First-principles data

At the r2SCAN+D3(BJ) level, the tantalum tungsten molybdenum sulfide Ta2WMoS8 (space group Cm) (+1.6% (001) biaxial strain) shows an a-axis lattice constant of 25.45 Å, a length of lattice vector b of 3.304 Å, a unit-cell parameter c of 5.620 Å, a crystallographic density Dx of 6.497 g/cm3, a mean nearest-neighbour (NN) spacing of 2.423 Å and a shortest W–neighbor distance in the first coordination shell of 2.407 Å.
At the PBE level, LiMn2N2F2 (space group Cm) (-0.5% biaxial strain in the (001) plane) (remark: not the ground state) shows an a-axis lattice constant of 9.743 Å, a length of lattice vector b of 6.152 Å, a unit-cell parameter c of 6.619 Å, a crystallographic density Dx of 3.754 g/cm3, a mean nearest-neighbour (NN) spacing of 1.880 Å and a shortest N–neighbor distance in the first coordination shell of 1.780 Å.
According to PBEsol, Ti7NiSi8 (space group Pm) (-0.75% biaxial strain in the (001) plane) has an a-axis lattice constant of 6.272 Å, a length of lattice vector b of 3.602 Å, a unit-cell parameter c of 10.00 Å, a crystallographic density Dx of 4.548 g/cm3, a mean nearest-neighbour (NN) spacing of 2.439 Å and a shortest Ni–neighbor distance in the first coordination shell of 2.280 Å.
According to PBE, TmCrC2 (space group Pnma) has an a-axis lattice constant of 5.324 Å, a length of lattice vector b of 3.412 Å and a unit-cell parameter c of 10.08 Å.
According to PBE+D3(BJ), ZrSiTe (space group P4/nmm) (uniaxially strained by -3% along [110]) has an a-axis lattice constant of 3.630 Å, a unit-cell parameter c of 9.264 Å, a crystallographic density Dx of 6.720 g/cm3, a mean nearest-neighbour (NN) spacing of 2.721 Å, a shortest Si–neighbor distance in the first coordination shell of 2.532 Å and a longest Si–X distance (X = first-shell neighbor) of 2.788 Å. Experimentally, unstrained ZrSiTe (PbFCl type, P4/nmm) has a = 3.69, c = 9.56 Å (X-ray diffraction). Experimentally, unstrained ZrSiTe (tetragonal, P4/nmm) has a density of 6.309 g/cm³ (X-ray density from lattice parameters).
At the r²SCAN level, MgZn5S3Se3 (space group P3m1) shows an a-axis lattice constant of 3.941 Å, a unit-cell parameter c of 19.33 Å, a crystallographic density Dx of 4.371 g/cm3 and a mean nearest-neighbour (NN) spacing of 2.374 Å.
At the PBE level, defect chalcopyrite CdAl2Te4 shows an a-axis lattice constant of 6.284 Å, a unit-cell parameter c of 11.94 Å, a crystallographic density Dx of 4.768 g/cm3, a mean nearest-neighbour (NN) spacing of 2.691 Å, a shortest Cd–neighbor distance in the first coordination shell of 2.874 Å and a longest Cd–X distance (X = first-shell neighbor) of 2.874 Å. Measurements on CdAl2Te4 (I-4) find a = 6.011, c = 12.21 Å (defect chalcopyrite (uncertain), 298 K) and a density of 5.1 g/cm³ (defect chalcopyrite (uncertain)).
According to PBE, InGaO3 (space group Cm) (+1% uniaxial strain along [010]) has an a-axis lattice constant of 12.82 Å, a length of lattice vector b of 3.308 Å, a unit-cell parameter c of 6.136 Å, a crystallographic density Dx of 6.050 g/cm3, a mean nearest-neighbour (NN) spacing of 1.965 Å and a shortest O–neighbor distance in the first coordination shell of 1.896 Å.
According to PBEsol, the cobalt germanide Co2Ge (space group P63/mmc) (P = 15 GPa) has an a-axis lattice constant of 3.877 Å, a unit-cell parameter c of 4.817 Å, a crystallographic density Dx of 10.09 g/cm3, a mean nearest-neighbour (NN) spacing of 2.295 Å and an average first-shell bond length around the Co site of 2.484 Å. When Co2Ge (NiAs type, P63/mmc) at ambient pressure is measured, a = 3.917, c = 5.045 Å. When Co2Ge (hexagonal, P63/mmc) at ambient pressure is measured, the density is 8.91 g/cm³ (theoretical).
According to PBEsol, intermetallic RhCo11 (space group Pmm2) (+3% (100) biaxial strain) has an a-axis lattice constant of 2.443 Å, a length of lattice vector b of 12.34 Å, a unit-cell parameter c of 4.417 Å, a crystallographic density Dx of 9.368 g/cm3, a mean nearest-neighbour (NN) spacing of 2.443 Å and a shortest Rh–neighbor distance in the first coordination shell of 2.443 Å.
At the LDA level, intermetallic NiMn (space group R-3m) (+3% (0001) biaxial strain) shows an a-axis lattice constant of 2.472 Å, a unit-cell parameter c of 11.85 Å, a crystallographic density Dx of 9.025 g/cm3, a mean nearest-neighbour (NN) spacing of 2.437 Å, a shortest Mn–neighbor distance in the first coordination shell of 2.437 Å and a longest Mn–X distance (X = first-shell neighbor) of 2.472 Å.
According to PBE, the titanium vanadium oxide Ti3VO8 (space group P-4m2) (uniaxially strained by -3% along [001]) has an a-axis lattice constant of 3.819 Å, a unit-cell parameter c of 9.342 Å, a crystallographic density Dx of 3.931 g/cm3, a mean nearest-neighbour (NN) spacing of 1.941 Å, a shortest O–neighbor distance in the first coordination shell of 1.933 Å and a longest O–X distance (X = first-shell neighbor) of 2.003 Å.